| Crystal | System | Theory | Remark | eQV_zz/h at the ⁷⁵As nucleus [MHz] | net unpaired spin inside the atomic Voronoi polyhedron [electrons] |
|---|---|---|---|---|---|
| GaAs | B_Ga–v_Ga pair, charge 0, spin 3/2, about Cs symmetry, nucleus: As with 3 Ga at 2.46 Å, 3.89 Å from the atom with the most spin, mean of 2 alike | PBEsol on HSE06 geometries | the ground state is unsure; not a gapped ground state in this method | 17.2 | 0.265 |